We ran r2SCAN+rVV10 on a shorted metal-ferroelectric-metal structure of Pca2_1 Hf0.5Zr0.5O2(001) with Ti-terminated TiN(111) as top and bottom electrodes (8 cation planes thick, ordered alloy, rock-salt TiN strained to fit the film, abrupt single-domain model, polarization counted from cubic fluorite, polarized from bottom to top, with one O vacancy between cation planes 6 and 7 from the bottom, on a site that is fourfold in the bulk, one per 79 Å², neutral cell) (remark: not checked against measurements; the film became distorted at an interface) and found that its relaxed vacancy–Zr nearest-neighbor distance is 1.99 Å, its relaxed vacancy–O nearest-neighbor distance is 2.44 Å and its relaxed vacancy–Hf nearest-neighbor distance is 2.06 Å.